DFT results

Crystal	Space group	Functional	Electronic dielectric permittivity ε_el (r2SCAN meta-GGA)
Li2CrO4	Fd-3m	r2SCAN meta-GGA	3.58
K2MgCl2F2	I4/mmm	r2SCAN meta-GGA	2.34
CsLuBiF7	Cmcm	r2SCAN meta-GGA	2.43
RbLi2F3	Cmc21	r2SCAN meta-GGA	2.01